First-principles data

Tl3O(OH) (space group C2/m) / r2SCAN+rVV10 / electron mass (along b) 0.33 m_e / electron mass (at 11° from the normal to the ab plane) 2.1 m_e / electron mass (at 11° from a) 4.0 m_e
Na2NbSe3 (space group P-1) / r2SCAN / electron mass (at 13° from [1−10]) 1.1 m_e / electron mass (at 3° from c) 2.3 m_e / electron mass (at 18° from [11−1]) 5.0 m_e
Ca3P6O6N8 (space group No. 147) / r2SCAN / electron mass (in the ab plane) 1.1 m_e / electron mass (along c) 0.92 m_e
sodium bismuth disulfide (space group No. 166) / r2SCAN / electron mass (in the ab plane) 0.20 m_e / electron mass (along c) 3.4 m_e
K2AgSrCl5 (space group Cmc21) / r2SCAN+rVV10 / electron mass (along a) 0.40 m_e / electron mass (along c) 0.45 m_e / electron mass (along b) 0.59 m_e
SiC3H9Cl (space group No. 11) / r2SCAN+rVV10 / electron mass (along b) 0.53 m_e / electron mass (at 18° from [10−1]) 0.55 m_e / electron mass (at 22° from [101]) 0.57 m_e
Cr2O2BrF (space group Pmm2) / r2SCAN+U+rVV10 / electron mass (along b) 1.1 m_e / electron mass (along a) 2.4 m_e / electron mass (along c) 9.0 m_e
K2SrCdSb2 (space group Pmc21) / r2SCAN+rVV10 / electron mass (along a) 0.11 m_e / electron mass (along c) 0.17 m_e / electron mass (along b) 0.23 m_e
TlYCrCl6 (space group No. 5) / r2SCAN+U+rVV10 / electron mass (at 7° from [101]) 3.4 m_e / electron mass (along b) 16 m_e
PbCdOF2 (space group No. 63) / r2SCAN+rVV10 / electron mass (along b) 0.35 m_e / electron mass (along a) 0.41 m_e / electron mass (along c) 0.48 m_e
TlInAs2O7 (space group No. 2) / r2SCAN / electron mass (at 17° from b) 1.2 m_e / electron mass (at 19° from the normal to the ab plane) 2.2 m_e / electron mass (at 10° from the normal to the bc plane) 4.4 m_e
TlAcBi2O6 (space group R3) / r2SCAN / electron mass (in the ab plane) 2.6 m_e / electron mass (along c) 4.7 m_e
NaCuSc2Cl8 (space group No. 2) / r2SCAN+rVV10 / electron mass (along c) 0.73 m_e / electron mass (at 5° from [1−10]) 8.9 m_e
GeBr4 (space group P21/c) / r2SCAN+rVV10 / electron mass (at 4° from [101]) 2.4 m_e / electron mass (along b) 3.6 m_e / electron mass (at 3° from [10−1]) 5.2 m_e
CsKMnCl4 (space group No. 11) / r2SCAN+U+rVV10 / electron mass (along b) 0.66 m_e / electron mass (at 14° from [101]) 0.67 m_e / electron mass (at 12° from [10−1]) 0.88 m_e
KCu4(AsO4)3 (space group C2/c) / r2SCAN / electron mass (at 8° from the normal to the bc plane) 4.5 m_e